Simulation summary

Q: What does r2SCAN give for RbKAuP (P2<sub>1</sub>/m, No. 11)?
A: The a-axis lattice constant is 6.155 Å, the b-axis length is 6.315 Å and the cell length c is 6.392 Å.

Task: estimate the HSE12s result for NbW<sub>2</sub>Pt<sub>2</sub>Si<sub>6</sub> (Cm, No. 8).
Answer: calculated bandgap energy 0.00 eV

Q: What does PBEsol give for GeSi<sub>5</sub> (0001) (R32, No. 155) (H-terminated 12.7 Å slab)?
A: The electron affinity is 3.84 eV.

Task: estimate the AM05 result for a neutral argon interstitial in AuSb (Fm-3m, No. 225) (in the antimony-rich limit, using a cell of 32 atoms) (remark: doubtful: it includes the strain energy of another functional's geometry).
Answer: formation energy 2.73 eV

Q: What does r2SCAN give for CeNiAlSi<sub>3</sub> (Cmcm, No. 63)?
A: The mass density is 5.216 g/cm³, the mean distance to the closest neighbouring atom is 2.496 Å, the a-axis lattice constant is 3.835 Å, the b-axis length is 16.86 Å, the cell length c is 6.106 Å and the average distance from Al to the nearest atom is 2.364 Å.

Task: estimate the PBEsol result for a neutral native indium interstitial in Sc<sub>6</sub>In<sub>2</sub>O (Fm-3m, No. 225) (36 atoms per supercell, pure elements as reference).
Answer: formation energy 3.02 eV

Q: What does r2SCAN give for a substitutional carbon impurity at the nitrogen site (next to 1 Hf and 5 Zr) in HfZr<sub>3</sub>N<sub>4</sub> (C2/m, No. 12) (dopant: C, 25%)?
A: The a-axis lattice constant is 10.80 Å, the b-axis length is 3.248 Å, the cell length c is 5.643 Å, the ⟨d⟩ from the doped site to its 6 NNs is 2.285 Å and the ΔV<sub>atom</sub>/V<sub>atom</sub> is 2.145 %.

Q: What does HSE06 give for a neutral nickel vacancy defect in Ni<sub>6</sub>BSn<sub>2</sub> (Fm-3m, No. 225) (36 atoms per supercell, pure elements as reference) (remark: doubtful: it includes the strain energy of another functional's geometry)?
A: The formation energy is 0.99 eV.

Q: What does PBEsol give for ZrNiGe (P4/nmm, No. 129)?
A: The C<sub>33</sub> is 293.5 GPa, the C<sub>44</sub> is 80.21 GPa, the VRH Poisson's ratio is 0.275, the polycrystalline longitudinal elastic wave velocity v<sub>l</sub> is 5.840 km/s, the transverse sound velocity v<sub>t</sub> of the polycrystalline aggregate is 3.252 km/s and the Debye temperature Θ<sub>D</sub> from the average sound velocity is 432.9 K.

Q: What does PBEsol give for Ag substituting for Ni (site 1 of 5) in Pt2PdNi5 (R3m) (20% Ag)?
A: The electronic density of states near the Fermi level (within about 0.4 eV) is 1.307 states/eV per atom, the DOS spin polarization near E<sub>F</sub> is -55.65 %, the total spin magnetic moment of the cell is 3.356 μ_B and the highest spin moment of any atom is 0.786 μ_B.

Task: estimate the r2SCAN result for SiGeO<sub>4</sub> (I-4, No. 82) (remark: doubtful: two programs disagree under PBEsol).
Answer: extinction coefficient at 193 nm 0.067

Q: What does TM give for the (010) surface of K2AgAuS2 (C2/m) (6.3 Å film)?
A: The electron affinity is 2.61 eV.

Q: What does PBEsol give for a neutral Ca vacancy in CaIn6Sn (P4/mmm) (32-atom cell) (remark: doubtful)?
A: The electronic density of states near the Fermi level (within about 0.4 eV) is 0.436 states/eV per atom.

Task: estimate the HSE06 result for Y<sub>2</sub>Pt<sub>6</sub>P (0001) (R-3m, No. 166) (film 22.7 angstroms in thickness) (remark: doubtful: it includes the strain energy of another functional's geometry).
Answer: surface energy γ 0.98 J m-2

Task: estimate the PET-MAD-S 1.6 (machine-learned potential) result for a substitutional vanadium impurity at the titanium site (5-fold site) in Ti<sub>5</sub>P<sub>3</sub> (P6<sub>3</sub>/mcm, No. 193) (1 of 20 replaced).
Answer: energy of substitution 0.77 eV

Task: estimate the PBEsol result for a neutral Ni vacancy (site 2 of 2) in LiNiF3 (R-3) (40-atom cell, from the pure elements).
Answer: formation energy 2.24 eV